DFT results

Ta at the Σ11 (332)[11̄0] symmetric tilt grain boundary in bcc Mo, area per solute atom of 0.93 nm² by PBEsol (remark: the same calculation in r2SCAN missed its lab check) → min E_seg vs. substitutional solute in bulk Mo (E_seg < 0: segregation favored) -0.11 eV